Calculated properties

The band of the rock of CH3 bonded to C (mixed with the C-C stretch of CH3 bonded to C; the higher in wavenumber of 2 such; 2 modes per cell) at the reacting site after the step O-H* + O-Hf(NEtMe)3* → (O)2Hf(NEtMe)2* + HNEtMe (earlier: Hf(NEtMe)4 binds at O-H and loses NEtMe as HNEtMe) on amorphous SiO2 with 4.1 OH per nm² (1.5 nm² cell) was studied in rev-vdW-DF2 (remark: such values missed their lab check in r2SCAN+rVV10; one small patch, and a learned potential made the glass; the product may have lower forms), where its harmonic freq. (intensity-weighted avg.) equals 1044 cm⁻¹.

The band of the scissor of SiH2 bonded to C and Ge (one mode per cell) at the reacting site after the step SiH3CH3(g) → SiH2CH3* + H* (at the two atoms of one dimer (bare Ge and bare Ge)) on otherwise H-covered Si(001)-2×1 (2.4 nm² cell) was studied in rev-vdW-DF2 (remark: the product may have lower forms), where its vibrational frequency in the harmonic approximation equals 905 cm⁻¹.